Simulation summary

crystal & space group & case & theory & elastic Debye temperature [K] \\
\hline
Fe2 O1 S3 Zn2 & C222 & - & PET-OMat-S (machine-learned potential) & 234.8 \\
Mo1 Pd10 Ta1 & C2/m & - & DFT-PBEsol & 364.6 \\
IrRhAl2 & Cmme & - & DFT-PBEsol & 370.3 \\
Ge3 Hf1 Mg4 O12 & P1̄ & - & DFT-PBEsol & 668.6 \\
Mg1 Se6 Zn5 & P3m1 & - & DFT-PBEsol & 262.9 \\
Ba4MgTe5 & R-3m & - & DFT-HSE06 & 166.9 \\
In5 P4 Sb1 & Imm2 & - & DFT-PBEsol & 266.2 \\
Al1 As5 Ga2 In2 & Imm2 & - & PET-OMAD-S (machine-learned potential) & 272.6 \\
Ba1 Sr4 Te5 & I4/mmm & - & DFT-PBEsol & 201.2 \\
ZrAlB4 & Pmmm & 1 + 1 superlattice & DFT-HSE06 & 887.1 \\
Cd2 Pb1 Se3 Sr1 Te1 & Pm & - & DFT-PBEsol & 160.5 \\
S2 Te3 Zn5 & Imm2 & - & PET-MAD-S 1.6 (machine-learned potential) & 262.9 \\
Al1 Mg1 Ni2 & P4/mmm & - & AM05 & 454.2 \\
Al1 Ni2 Sr1 & R3̄m & - & DFT-HSE06 & 295.2 \\
Br1 Cl2 Cs1 & R3̄m & - & vdW-DF-cx & 148.1 \\
O6 Sc2 Ti1 Zn1 & R3̄ & - & DFT-PBEsol & 574.6 \\
Cu1 Ru2 W1 & Cmcm & - & DFT-PBEsol & 382.9 \\
Al3 As4 Bi2 Ga2 In1 & Cm & - & MACE-MPA-0 (machine-learned potential) & 220.8 \\
Hf2 Pd3 Zn6 Zr1 & Imm2 & - & DFT-PBEsol & 224.5 \\
Al5 As3 Ga1 P3 & Pmm2 & - & PET-OMAD-S (machine-learned potential) & 407.9 \\
Be1 Hg1 Mg2 Te4 & R3m & - & DFT-PBEsol & 174.9 \\
As1 Mg1 Rb1 & P4/nmm & - & DFT-PBEsol & 237.7 \\
Nb1 Pd2 Zr7 & Amm2 & - & PET-MAD-S 1.6 (machine-learned potential) & 256.0 \\
C3 Ti2 W2 & C2/m & - & DFT-PBEsol & 594.0 \\